At the TASK level, sulfur on the oxygen site near the a-HfO2/1L-MoS2 interface (z = 1.4 Å into a-HfO2 (z = 0 at interface 2), bonding neighbors: 4 Hf) (remark: one site in one model; a metastable level in HSE06; includes a wider rearrangement of the stack; the same calculation in HSE06 missed its lab check) shows a transition level above valence band of monolayer MoS2 (+1/0) of 0.72 eV.

At the HISS level, interstitial H near the interface of amorphous Al2O3 on monolayer MoS2 (0.4 Å into the monolayer MoS2 from interface 2, bonded to 1 O at charge +1, bonded to 1 Al at charge -1) (remark: one site in one model; not converged with the cell's size; its depth differs with its charge; the same calculation in HSE06 missed its lab check) shows a transition level above valence band of monolayer MoS2 (+1/-1) of 2.13 eV.

At the r2SCAN+rVV10 level, an O vacancy near the interface between amorphous SiO2 and monolayer MoS2, SiO2 on top (at a depth of 1.8 Å in amorphous SiO2 from interface 1) (remark: one site in one model; one charge is only metastable; includes a wider rearrangement of the stack; the same calculation in HSE06 missed its lab check) shows a transition level above valence band of monolayer MoS2 (+1/0) of -0.51 eV.

According to HSE06+D3(BJ), F at an N vacancy near the interface of hexagonal BN with monolayer MoS2 (1.8 Å into the h-BN from interface 1) (remark: one site in one model; a metastable level; includes a wider rearrangement of the stack; this method missed its lab check) has a transition level above valence band of monolayer MoS2 (+2/+1) of 1.75 eV.